First-principles data

Formula & Case & Theory & Remark & Result \\
\hline
halite-type AlN with gallium replacing 66.7% of the host cations & fully relaxed, single Ga32Al16N48 SQS & HSE06 on r²SCAN+rVV10 geometries & this method missed its lab check & calculated band gap (counting any defect levels) 2.9 eV \\
HCl* dissociation to Cl* and H* on Ru/Si-terminated RuSi(110) (CsCl structure) & - & rev-vdW-DF2 & this method missed its lab check & activation energy from the adsorbed reactant 0.06 eV; transition-state energy referenced to the vapour-phase reactant -0.19 eV \\